Calculated properties

| formula | symmetry | system | theory | remark | result |
|---|---|---|---|---|---|
| Ti4InC2P | P-6m2 | (11-20) surface, 6.2 Å film | DFT (r2SCAN) | - | γ<sub>surf</sub> 2.27 J m-2 |
| SrVZnF6 | P312 | - | hybrid DFT (HSE06) | - | calculated largest spacing between adjacent energy levels near the Fermi level 2.850 eV; calculated highest occupied to lowest unoccupied eigenvalue gap 2.850 eV; maximum spin magnetic moment on a single atom 2.445 μ_B |
| B2 YbZn | No. 221 | Li<sub>Zn</sub>, 1 in 16 | DFT-PBEsol | doubtful | average DOS within approximately ±0.4 eV of the Fermi level 4.653 states/eV per atom |
| Cu2ZnSnS3Se | P1 | Te substituting for S (site 2 of 3), 1 in 12 | hybrid DFT (HSE06) | - | ΔE<sub>sub</sub> 0.76 eV |